Within optB88-vdW//rev-vdW-DF2, N2 adsorbed on Cl-precovered Rh(111) with 7.0 Cl atoms per nm² (surface cell area 1.01 nm²) (remark: the same calculation in rev-vdW-DF2 missed its lab check on clean surfaces) is found to have an adsorption energy (negative if bound) of -0.15 eV.
Randomly distributed substitutional Mo on Si sites in Mo3 Si1 [Pm-3n, cubic] (c = 6.2/100 per lattice site, or 25% relative to Si sites only, static ions, directional average) was studied in r²SCAN + Kubo-Greenwood on PBEsol geometries (remark: not checked against measurements), where its residual resistivity equals 71.4 μΩ cm and its residual resistivity per defect concentration equals 11 μΩ cm per % of sites.
Within DFT-LDA, few-layer WSe2 (5 layers, AbA BcB AbA CaC AbA stacking order) (anion positions in capital letters, lowest atomic plane first) (remark: not checked against measurements) is found to have a spacing between the facing atomic planes of layers 1 and 2 (from the bottom) of 3.078 Å, a spacing between the facing atomic planes of layers 2 and 3 (from the bottom) of 3.085 Å, a spacing between the facing atomic planes of layers 3 and 4 (from the bottom) of 3.088 Å and a spacing between the facing atomic planes of layers 4 and 5 (from the bottom) of 3.081 Å.
Within r2SCAN meta-GGA, a pair made of substitutional indium on the hafnium site and the hydrogen interstitial (In_Hf–H_i) in m-HfO2 (charge 0, C1 symmetry, local vibrational mode: the highest of 2, mainly a stretch of O-H) is found to have a harmonic wavenumber of 3573 cm-1, a harmonic wavenumber (D in place of the defect's H) of 2598 cm-1 and a harmonic wavenumber (¹⁸O in place of ¹⁶O at an O 0.97 Å from the defect's H) of 3562 cm-1.
Within PBE0-D3(BJ)/SMD//B3LYP-D4 with no outer waters, the aqueous conversion of [Cr(SO4)(H2O)5]⁺ (octahedral, quartet, ligand bound by 1 sulfuryl O) to [Cr(SO4)(H2O)4]⁺ (octahedral, quartet, ligand bound by 2 sulfuryl O) (balanced by liquid water; ligand, in any protonation state: sulfate) (remark: not checked against measurements) is found to have a standard Gibbs energy change at 25 °C of 12.9 kJ/mol.
Within HSE06 ΔSCF on r²SCAN+rVV10 geometries, a surface O atom (bonded to Si, and to Hf of the adsorbate; 0.4 Å below the adsorbate-free surface's top heavy atom) beside the adsorbed product of the step O-Hf(NEt2)3* → O-Hf(NEt2)(NEtCHMe)* + HNEt2 (earlier: Hf(NEt2)4 binds at O-H and loses NEt2 as HNEt2) on (101) surface of α-cristobalite SiO2 with a single-silanol density of 4.9 nm⁻² (adsorption density 0.61 nm⁻²) (remark: its lab check passed, but had no case like this; the product may have lower forms) is found to have a core-level O 1s binding energy (from the vacuum level of the adsorbate-free surface, calibrated to one measured line) of 536.20 eV and a core-level O 1s binding-energy shift (relative to the substrate's own line) of -1.75 eV.
Within r2SCAN meta-GGA, a pair made of substitutional carbon on the oxygen site and substitutional nitrogen on the oxygen site (C_O–N_O) in β-Ga2O3 [C2/m, monoclinic] (q = -1, 3-fold coordinated O site, host O–Ga bond lengths 1.84–1.94 Å) is found to have a Bader charge of O (mean over 2 atoms 3.7 Å from the defect's centre) of -1.31 e.
Within HSE06 on r²SCAN geometries, an O atom (neighbours Ga at 1.84 Å (which has 5 O), In at 2.08 Å (6 O), In at 2.25 Å (6 O); 2.83 Å from the defect) at interstitial H (charge 0; as H on metal; nearest metals In at 2.1 Å, Ga at 2.7 Å, In at 2.8 Å, In at 3.2 Å and Ga at 3.2 Å) in amorphous In-Ga oxide (In:Ga = 2:1) (remark: a learned potential made the glass; the structure isn't a minimum in HSE06; this form is never the stable one in HSE06) is found to have a net s spin on the atom (in its PAW sphere) of 0.002 electrons and a net p spin on the atom (in its PAW sphere) of 0.033 electrons.
Within CCSD(T)//ωB97X-D3(BJ), dissociative ionization of gaseous GaBr3(C2H4) to GaBr3⁺ + C2H4 + 2e⁻ by electron impact (remark: not checked against measurements) is found to have a thermochemical threshold energy at 0 K of 10.84 eV.
One impact of a neutral 5 eV Ar atom on (0001) graphite surface (60° off normal, 0 K slab, initial line of flight 1.74 and 1.03 Å from two outermost-layer C atoms) was studied in r²SCAN molecular dynamics (remark: not checked against measurements; one trajectory, not a mean), where its exit angle of the reflected Ar (from the normal) equals 68 degrees and its scattering angle of the reflected Ar (from its incident direction) equals 52 degrees.
GaAs (space group F-43m) doped with 8.1×10²⁰ cm⁻³ Te occupying 3.7% of the As sublattice (neutral dopants in a periodic supercell, undoped r2SCAN lattice parameters, without SOC) was studied in LAK on r²SCAN geometries (remark: not checked against measurements), where its computed band gap of the undoped host equals 1.412 eV.
the elementary step *IrCl3 + *SiI3 → *IrCl2 + *SiClI3 on the Si-terminated (011) surface of IrSi (b < a < c setting) was studied in r²SCAN+rVV10//rev-vdW-DF2 (remark: the same calculation in rev-vdW-DF2 missed its lab check; a bond is so stretched that an adsorbate may be little more than its pieces; a lower path, on which other bonds change too, may exist; the barrier may be far too high, as the path may not begin at the reactant's lowest pose; further bonds break past the saddle), where its activation barrier from the separately adsorbed reactants equals 1.37 eV.
adsorbed SiF + adsorbed H → adsorbed HF + adsorbed Si over W(110) was studied in rev-vdW-DF2 (remark: not checked against measurements), where its reaction energy (each species adsorbed separately) equals 1.92 eV.
Within rev-vdW-DF2, substitutional Mo on the S site in freestanding 2H-MoS2 monolayer is found to have a most stable charge with Fermi level in mid gap of 0.00 e.
The reaction O-H* + MoOCl4 → O-MoOCl3* + HCl at a full inhibitor layer of ethanol (bound by EtOH + OH* → C2H5O* + H2O; 5.4 per nm²) on a-Al2O3 with an OH site density of 7.2 sites/nm² (1.11 nm² supercell) was studied in HSE06-D3(BJ)//r²SCAN+rVV10 (remark: not checked against measurements; one patch of a glass that a learned potential made; the separated products may be too high; the slab has a lower form), where its reaction energy (from the separated reactants to the separated products) equals -0.55 eV.
A Ga atom (bonded to 4 O at 1.82 to 1.87 Å) (the higher in coupling of 2 such) in amorphous In-Ga-Zn oxide (In:Ga:Zn = 1:2:1) (defect-free, quenched sample 3) was studied in LAK on r²SCAN geometries (remark: such values missed their lab check; a learned potential made the glass), where its quadrupole coupling C_Q of ⁷¹Ga equals 7.1 MHz.
Within r2SCAN meta-GGA, the vanadium interstitial in wurtzite AlN (in the most stable geometry along its diffusion pathway) (remark: depends on the cell's size; a rival form or path lies close; the supercell may bias an open shell's anisotropy; not checked against measurements) is found to have a lowest principal value of the elastic dipole (positive if it expands the crystal) (charge +2, Fermi level at the valence band top) of 10.7 eV, a middle principal value of the elastic dipole (positive if it expands the crystal) (charge +2, Fermi level at the valence band top) of 10.7 eV and a highest principal value of the elastic dipole (positive if it expands the crystal) (charge +2, Fermi level at the valence band top) of 20.2 eV.
Within TASK, V_O near the a-SiO2/a-InGaZnO4 interface, model 2 (z = 3.4 Å into amorphous InGaZnO4, with z = 0 at interface 2) (remark: one site in one model; includes a wider rearrangement of the stack; a lower structure may be missing; the same calculation in HSE06 missed its lab check) is found to have a transition level above valence band of amorphous InGaZnO4 (+2/0) of 1.36 eV.
Within r2SCAN meta-GGA, the N-for-O substitution in amorphous Ga-Zn oxide with 5 Ga to every 1 Zn (O position with first-shell Ga at 1.81, 1.87, 1.96 Å in the undefected host, EF at the CB minimum, (1/2)N2 and (1/2)O2 as energy references) (remark: a learned potential made the glass; not checked against measurements, and a related check on crystals missed; a single hole may be bound too weakly; one site in one model) is found to have a formation energy (charge 0) of 4.67 eV.
Within PBEsol (partly with r²SCAN force constants) + T-matrix and Boltzmann transport, a substitutional iridium impurity (Ir_Si) in diamond cubic Si [Fd-3m, cubic] (charge-neutral paramagnetic centers with 1 unpaired electron, N_def = 1×10^20 cm^-3) (remark: the same calculation in r2SCAN missed its lab check; leaves out scattering by the defect's spin or reorientation; rough, as its electronic state depends on the k-points) is found to have a mean phonon-defect scattering rate from the mass change alone (1 THz) of 1.6 ns⁻¹, a mean phonon-defect scattering rate from the mass change alone (1.5 THz) of 18 ns⁻¹, a mean phonon-defect scattering rate from the mass change alone (2 THz) of 330 ns⁻¹, a mean phonon-defect scattering rate from the mass change alone (3 THz) of 77 ns⁻¹, a mean phonon-defect scattering rate from the mass change alone (4 THz) of 50 ns⁻¹ and a mean phonon-defect scattering rate from the mass change alone (6 THz) of 59 ns⁻¹.
the reaction AlH(acac)* → AlH* + acac* on Mo(110) (acac: acetylacetonate) was studied in harmonic transition-state theory on r²SCAN+rVV10//rev-vdW-DF2 (remark: the same calculation in rev-vdW-DF2 missed its lab check on barriers; DFT didn't follow the whole path), where its log10 of the forward rate constant in s⁻¹ (200 °C) equals 3.9, its log10 of the forward rate constant in s⁻¹ (300 °C) equals 5.7, its log10 of the forward rate constant in s⁻¹ (400 °C) equals 6.9 and its log10 of the backward rate constant in s⁻¹ (300 °C, per site at unit coverages) equals 7.8.
Within detailed balance with unit sticking on optB88-vdW//rev-vdW-DF2, CF2O/Cu(111) (remark: the same calculation in rev-vdW-DF2 missed its lab check on binding energies) is found to have a log10 of the desorption rate constant in s⁻¹ (200 °C) of 12.9, a log10 of the desorption rate constant in s⁻¹ (300 °C) of 13.1 and a log10 of the desorption rate constant in s⁻¹ (400 °C) of 13.3.
Within r²SCAN+rVV10, the Cu(001)/P4mm-PbZr0.5Ti0.5O3(001)/Cu(001) junction in short circuit (17 cation planes thick, ending in (Zr,Ti)O2, ordered alloy, fcc Cu strained to fit the film, abrupt single-domain model) (remark: not checked against measurements) is found to have an out-of-plane polarization in the film's middle as a share of the bulk's of 92 %.
Within harmonic transition-state theory on optB88-vdW//rev-vdW-DF2, the reaction cyclo[CCCHCHCHCH]* → CCHCHCHCHC* on Ru/Si-terminated CsCl-type RuSi(110) (remark: the same calculation in rev-vdW-DF2 missed its lab check on barriers) is found to have a log10 of the forward rate constant in s⁻¹ (200 °C) of 0.6, a log10 of the forward rate constant in s⁻¹ (300 °C) of 2.7, a log10 of the forward rate constant in s⁻¹ (400 °C) of 4.2 and a log10 of the backward rate constant in s⁻¹ (300 °C) of 8.7.